Ni8CrNb15O48 (space group P1); r²SCAN+U; bulk modulus 169 GPa